Calculated properties

When Ba4SrH4(CN2)3 (space group P4/mbm) is calculated with DFT-r2SCAN, the formation enthalpy is -0.83 eV/atom.

We ran r²SCANh on UAl2O6 (space group P-31m) and found that its formation enthalpy is -3.31 eV/atom.